Calculated properties

orthorhombic platinum silicide
functional: r²SCAN
spin polarisation of the current, negative for the minority spin: 0.00 %
lowest plasma frequency of any direction: 4.59 eV
highest plasma frequency of any direction: 5.00 eV
resistivity times mean free path: 17.1 10⁻¹⁶ Ω m²
resistivity times mean free path, along the best axis: 15.4 10⁻¹⁶ Ω m²
resistivity times mean free path, along the worst axis: 19.2 10⁻¹⁶ Ω m²